Computed values

- Fr3Rb2AuSb2 (R-3m): r2SCAN+rVV10 electron mass (in the ab plane) 0.19 m_e, electron mass (along c) 0.16 m_e